Computed values

- Cu₂GeS₃ in Imm2: r2SCAN+SOC density of states within about 0.4 eV of the Fermi level 0.111 states/eV per atom
- Mg6PtIn2 in P31m, Zn substituting for Pt, 1 in 6: SG4 density of states within about 0.4 eV of the Fermi level 0.364 states/eV per atom
- RuPtNi₂Al₄ in P4/mmm, Ag_Pt defect, 1 in 4: HSE06 hybrid DFT density of states within about 0.4 eV of the Fermi level 0.294 states/eV per atom
- orthorhombic TiNiSi in Pnma, Vac_Ti⁰ defect, 24-atom cell: DFT (PBEsol) density of states within about 0.4 eV of the Fermi level 0.686 states/eV per atom
- CaRhGe₃ in I4mm: rMS-RPBEl density of states within about 0.4 eV of the Fermi level 0.366 states/eV per atom
- BaBi₄O₆Cl₂ in I4/mmm, Vac_O⁰ defect (next to 4 Bi), 26-atom cell: rVV10 density of states within about 0.4 eV of the Fermi level 0.237 states/eV per atom
- Ta2Se in P4/nmm, Pt substituting for Ta (13-fold site), 1 in 16: HSE06+D3(BJ) density of states within about 0.4 eV of the Fermi level 0.369 states/eV per atom
- IrWO₅ in Amm2, N_O defect (next to 2 W), 5% N: r2SCAN meta-GGA density of states within about 0.4 eV of the Fermi level 0.241 states/eV per atom
- Zr3NbSe8 in R-3m: r2SCAN+D3(BJ) density of states within about 0.4 eV of the Fermi level 0.333 states/eV per atom
- Hf₃Zr₂C₂N₃ in I4mm: r2SCAN-L density of states within about 0.4 eV of the Fermi level 0.254 states/eV per atom
- VGe2 in I4/mmm, neutral B interstitial, 27-atom cell: DFT-LDA density of states within about 0.4 eV of the Fermi level 0.424 states/eV per atom
- TaMoSiC₃ in P3m1, Ge_C defect (next to 3 Mo and 1 Ta), 1 in 12: DFT (PBEsol) (remark: doubtful: the average over energy may be far from the value at the Fermi level itself, and can even change the other way) density of states within about 0.4 eV of the Fermi level 0.337 states/eV per atom
- Ba₉SrCa₂ in P4/mmm, Ca_Ba⁰ defect (site 1 of 4), 24-atom cell: BEEF-vdW density of states within about 0.4 eV of the Fermi level 1.554 states/eV per atom
- Sr₂Cu₇AgAs₄ in C2/m, close pair: r2SCAN+D3(BJ) density of states within about 0.4 eV of the Fermi level 0.218 states/eV per atom, interaction energy of the pair (negative for attraction) 0.017 eV
- ordered Sn₀.₂₅Si₀.₂₅Ge₀.₅ in R3m, Bi_Sn defect (site 2 of 2), 1 in 8: LAK density of states within about 0.4 eV of the Fermi level 0.165 states/eV per atom
- V8W in I4/mmm, Mn substituting for V (14-fold site), 1 in 24: HSE06 hybrid DFT density of states within about 0.4 eV of the Fermi level 0.995 states/eV per atom
- Hf4Zr3Ti3Rh2 in R-3m: SOGGA density of states within about 0.4 eV of the Fermi level 1.121 states/eV per atom
- Ag₅Au₃O₈ in P-1: r2SCAN meta-GGA density of states within about 0.4 eV of the Fermi level 0.282 states/eV per atom, energy of mixing from AuO and AgO in the C2/c structure -12.07 meV/atom
- Ta₄Cr₂C₃ in P3m1, Crᵢ⁰ defect, 36-atom cell: HSE06 hybrid DFT density of states within about 0.4 eV of the Fermi level 0.341 states/eV per atom
- Sc9ZrIn2 in P4/mmm, Hf substituting for Sc (site 2 of 4), 5.56% Hf: HSE06 hybrid DFT density of states within about 0.4 eV of the Fermi level 0.911 states/eV per atom
- Ti₂Ir₂NiCuGa₂ in P-4m2, Ir_Cu⁰ defect, 32-atom cell: DFT (PBEsol) density of states within about 0.4 eV of the Fermi level 0.611 states/eV per atom
- MnPt₃Sb₈ in R-3: DFT (PBEsol) (remark: not the ground state) density of states within about 0.4 eV of the Fermi level 0.380 states/eV per atom, spin polarisation near the Fermi level -38.61 %, largest spin moment on one atom 2.768 μB
- Rb₃PtO₄ in I4/mmm, Vac_O⁰ defect, 32-atom cell: r2SCAN meta-GGA density of states within about 0.4 eV of the Fermi level 0.760 states/eV per atom
- Sr₅Ag₂In in Fmmm, Vac_Sr⁰ defect (4-fold site), 32-atom cell: r2SCAN meta-GGA density of states within about 0.4 eV of the Fermi level 0.704 states/eV per atom
- Li₂CdCoN₂ in Cm: HSE06 hybrid DFT (remark: doubtful: a missing or small moment may come from starting with too little spin, or none) density of states within about 0.4 eV of the Fermi level 0.253 states/eV per atom
- Sc4Ir2Au in R-3m: r2SCAN+SOC density of states within about 0.4 eV of the Fermi level 0.490 states/eV per atom
- Ni₆SiS₂ in I4mm, Ni_Si⁰ defect, 36-atom cell: r2SCAN+rVV10 density of states within about 0.4 eV of the Fermi level 0.662 states/eV per atom, spin polarisation near the Fermi level -9.10 %, net spin moment of the cell 2.624 μB, largest spin moment on one atom 1.071 μB
- BaYZn₂Ge₂ in P6₃/mmc, Cu_Zn defect, 1 in 12: DFT (PBEsol) (remark: doubtful: the cells may be in different spin or electronic states, so their differences needn't come from the stated change) density of states within about 0.4 eV of the Fermi level 0.510 states/eV per atom, spin polarisation near the Fermi level 6.78 %, net spin moment of the cell 1.656 μB, largest spin moment on one atom 0.065 μB
- L21 TiCu₂Al, Ge_Al defect, 1 in 8: DFT-LDA density of states within about 0.4 eV of the Fermi level 0.502 states/eV per atom
- Pd₇Au₃Zn₂ in Fmmm, Ag_Zn defect, 1 in 6: HSE06 hybrid DFT density of states within about 0.4 eV of the Fermi level 0.411 states/eV per atom
- MgYHgIn in Imm2: DFT-LDA density of states within about 0.4 eV of the Fermi level 0.330 states/eV per atom
- Pd2SbTe3 in P-3: rev-vdW-DF2 density of states within about 0.4 eV of the Fermi level 0.473 states/eV per atom